Simulation summary

According to r²SCAN, dihafnium silicide (Hf2Si) (Pnma) has a compression modulus of 138 GPa.